HSE03+SOC run on BaIrIn₂ in Cmcm, (001) surface, slab thickness = 4.0 Å (remark: doubtful: it includes the strain energy of another functional's geometry) finished: surface energy per unit area = 0.82 J/m²